First-principles data

formula, system, functional, perpendicular kinetic energy E_⊥ of SiF at 58.77 fs [eV], perpendicular kinetic energy E_⊥ of SiF at 71.03 fs [eV], perpendicular kinetic energy E_⊥ of SiF at 84.41 fs [eV]
"initially bare α-quartz SiO2(0001), closed by siloxane bridges, then modified (added HF: 0.7 per nm²)", "recoil ejection of SiF from the surface, kick along the outward normal to the group SiF as a whole, which has 3 Si-O bonds to the surface and whose Si lies 1.52 Å below the highest atom, 1.44 nm² cell at 0 K, one trajectory after a recoil of 23.94 eV", r2SCAN molecular dynamics, 4.28, 3.84, 3.60